Computed values

OH-terminated amorphous SiO2 (4.1 OH/nm²), reaction O-H* + O-Mn(EtCp)* → (O)2Mn* + EtCpH (later ligand exchange; following O-H* + Mn(EtCp)2 → O-Mn(EtCp)* + EtCpH; the grafted Mn is bonded to one O and one OH of the surface), lateral cell area of 1.45 nm²
functional: transition-state theory on rev-vdW-DF2//r²SCAN+rVV10
remark: r2SCAN+rVV10 missed its lab check on barriers; one patch of a glass that a learned potential made; the products lie above the transition state; the reference surface isn't in its lowest form
log10 of the rate coefficient in s⁻¹ for crossing the barrier from the path's starting point at 100 °C: 9.4
log10 of the rate coefficient in s⁻¹ for crossing the barrier from the path's starting point at 200 °C: 10.0
log10 of the rate coefficient in s⁻¹ for crossing the barrier from the path's starting point at 300 °C: 10.4
log10 of the rate coefficient in s⁻¹ for crossing the barrier from the path's starting point at 400 °C: 10.6

Ge(111) with a single hydrogen atom chemisorbed on each first-layer germanium atom, etch step (*Ge)GeCl3 + HF(g) + H2O(g) → *GeH + GeCl3F(g) + H2O(g) (HF breaking the last Ge-Ge back bond, with H2O as the proton's relay), 1.25 nm² slab model
functional: transition-state theory on rev-vdW-DF2//r²SCAN+rVV10
remark: r2SCAN+rVV10 missed its lab check on barriers
base-10 logarithm of the first-order rate constant in s⁻¹ for reaction of the adsorbed reactant at 25 °C: -25.8
base-10 logarithm of the first-order rate constant in s⁻¹ for reaction of the adsorbed reactant at 250 °C: -9.8
base-10 logarithm of the first-order rate constant in s⁻¹ for reaction of the adsorbed reactant at 600 °C: -1.2

otherwise clean AlN(10-10), reaction Ga(C2H5)3(g) + NH2* → NH(Ga(C2H5)2)* + C2H6(g) (exchange with a surface group; the two bonds swap partners) at a surface Al atom, a neighbouring N bears H, 1.23 nm² cell
functional: transition-state theory on r²SCAN+rVV10
remark: not checked against measurements; crowded by its periodic images
log₁₀ of the first-order rate constant for reaction from the adsorbed state, in s⁻¹, at 1100 °C: 7.0
log₁₀ of the first-order rate constant for reaction from the adsorbed state, in s⁻¹, at 1350 °C: 7.9
log₁₀ of the first-order rate constant for reaction from the adsorbed state, in s⁻¹, at 1600 °C: 8.7

hydrogen-passivated (2×1) reconstruction of the germanium (001) surface, outside the reaction site, reaction Br* + H* → HBr(g) (recombinative desorption) at neighbouring atoms of two dimers in one row (Ge-Br and Sn-H), lateral cell area of 2.56 nm²
functional: transition-state theory on RPBE//r²SCAN+rVV10
remark: r2SCAN+rVV10 missed its lab check on barriers; the saddle may be that of another motion
log10 of the rate constant in s⁻¹ at 300 °C: 1.8
log10 of the rate constant in s⁻¹ at 400 °C: 3.6
log10 of the rate constant in s⁻¹ at 500 °C: 5.0